DFT (PBEsol) gives a (100) slab of TaVP₂ (Imm2) (6.4 Å slab) a D(E) averaged from about 0.2 eV below to about 0.2 eV above E_F of 0.806 states/eV per atom.

DFT (PBE) gives the (111) surface of δ-TiH2 (Fm-3m) (7.7 Å film) a D(E) averaged from about 0.2 eV below to about 0.2 eV above E_F of 0.757 states/eV per atom.

PET-OMAD-S (machine-learned potential) predicts that In₄GaSb₂P₃ (Cm) has a heat of formation of -0.13 eV/atom.

DFT (PBEsol) gives SnGeSi₂O₈ (C2) an average electronic part of the relative permittivity of 2.714 and a direction-averaged n(0) of 1.647.

SCAN gives neutral antisite Ta on the Zr sublattice (Ta_Zr) in ZrTaN₂ (P-6m2) (pure-element reservoirs, 36-atom supercell) (remark: doubtful: it includes the strain energy of another functional's geometry) an E_form of 1.53 eV.

Measurements on Ta2O5 (phase not stated) find an electron affinity of 3.2 eV. PBE0@PBE gives a (010) slab of Ta₂O₅ (Cmmm) (13.0 Å slab) an electron affinity χ of 3.76 eV.

r2SCAN meta-GGA predicts that C incorporated on the B sublattice (C_B) (site 1 of 2) in GaB₂As₃ (P3m1) (on 1 of 8 sublattice sites) has an energy of substitution of 2.97 eV.

DFT (PBEsol) gives a (11-20) slab of CuPt-ordered In₂AsSb (R3m) (4.5 Å slab) an electron affinity χ of 3.71 eV.

AM05 predicts that Bi incorporated on the Se sublattice (Bi_Se) in BaMgSe₂ (R-3m) (on 1 of 14 sublattice sites) has a total magnetization of the cell of 0.923 Bohr magnetons and a highest spin magnetic moment among all atomic sites of 0.475 Bohr magnetons.

DFT (PBE) predicts that BaCaPt₃O₈ (R3m) has a transverse elastic wave velocity in the polycrystal of 2.195 km/s and a Debye characteristic temperature from elastic data of 297.9 K.

When SiO2 (amorphous) is measured, the ionisation energy is 9.4 eV. HSE06@PBE gives the (110) surface of orthorhombic tridymite (SiO2) (C2221) (4.4 Å film) a valence band maximum below the vacuum level of 9.74 eV.

PET-MAD-S 1.6 (machine-learned potential) gives Ge3Si7 (Cm) a heat of formation of 0.00 eV/atom.

SevenNet-0 (machine-learned potential) predicts that a (110) slab of Cs₃CoF₆ (Fm-3m) (6.8 Å slab) (remark: not the ground state; doubtful: the cells may differ in a second way, such as a distortion that only some of them made, so their differences needn't come from the stated change) has a surface energy per unit area of 0.22 J m⁻².

DFT (PBEsol) predicts that a neutral Al-site vacancy (V_Al) in InAlAsSb (R3m) (pure-element reservoirs, 28-atom supercell) has an E_form of 0.95 eV.

PBE+D3(BJ) predicts that Hf₃SnSe₈ (P-3m1) has a heat of formation of -1.05 eV/atom.

rVV10 predicts that the (110) surface of Co2FeAl (P4/mmm) (8.1 Å film) has a work function φ of 4.95 eV.

DFT (PBEsol) predicts that CsKAgBiBr₆ (F-43m) has a cell volume per atom of 34.7 Å³/atom.

DFT (PBEsol) predicts that N incorporated on the O sublattice (N_O) in scheelite HfGeO₄ (on 1 of 16 sublattice sites) has an a-axis lattice constant of 4.868 Å, a c of 10.51 Å, an average distance from the impurity site to its closest neighbour of 1.825 Å and a ΔV/V (per-atom volumes) of 0.836 %.

In the lab, ZnTe (F-43m) shows an electron mass of 0.122 m_e (cubic). WC gives sphalerite ZnTe an average electron effective mass of 0.07 m_e.

MACE-MPA-0+D3(BJ) (machine-learned potential) gives a sheet of SnPt2S2Te3Se a heat of formation of -0.23 eV/atom.

DFT (PBE) predicts that a neutral P vacancy (site 1 of 3) in Ga6P5As (Pmm2) (24-atom cell) (remark: doubtful) has a total magnetization of the cell of 0.442 Bohr magnetons and a highest spin magnetic moment among all atomic sites of 0.058 Bohr magnetons.

In the lab, AgInTe2 (chalcopyrite, I-42d) shows a density of 6.12 g/cm³ (X-ray). DFT (PBE) gives AgInTe₂ (R3m) an a-axis lattice constant of 4.662 Å, a c of 22.46 Å, a calculated density of 5.631 g/cc, a nearest-neighbor distance averaged over all atoms of 2.800 Å and a minimum distance between any two atoms of 2.749 Å.

revPBE predicts that a neutral W-site vacancy (V_W) in Li₂NiW₂O₈ (P-1) (pure-element reservoirs, 26-atom supercell) (remark: doubtful: it includes the strain energy of another functional's geometry) has an E_form of 13.30 eV.

HSE06 hybrid DFT predicts that neutral antisite Ti on the Nb sublattice (Ti_Nb) in TiNbO₄ (P-42₁m) (24-atom supercell) has a total magnetization of the cell of 3 Bohr magnetons and a highest spin magnetic moment among all atomic sites of 0.508 Bohr magnetons.

DFT (PBEsol) gives Bi₂ScFeO₆ (R3) a cell volume per atom of 12.9 Å³/atom.

DFT (PBEsol) predicts that a (101) slab of HfWO₄ (P4/mmm) (11.5 Å slab) has a D(E) averaged from about 0.2 eV below to about 0.2 eV above E_F of 0.568 states/eV per atom.

DFT-LDA predicts that a nanosheet of tetragonal BiOI (1-layer) has a reciprocal of the direction-averaged inverse hole effective mass of 0.477 m_e.

HSE06 hybrid DFT gives a (11-20) slab of Hg₂Mg₃S₄Se (R3m) (4.1 Å slab) a valence band maximum below the vacuum level of 6.38 eV.

DFT (PBEsol) predicts that a (010) slab of VMo₃ (Cmmm) (6.6 Å slab) has a surface energy per unit area of 3.17 J m⁻².

Measurements on TiO2 (phase not stated) find an electron affinity of 4 eV. DFT (PBEsol) predicts that the (010) surface of brookite TiO2 (Pbca) (13.8 Å film) has an electron affinity χ of 5.48 eV.

SevenNet-0 (machine-learned potential) predicts that W2Mo (P-3m1) has a cell volume per atom of 16.1 Å³/atom.

PW91 predicts that a (100) slab of CaGa (Cmcm) (5.9 Å slab) (remark: doubtful: it includes the strain energy of another functional's geometry) has a surface energy per unit area of 0.82 J m⁻².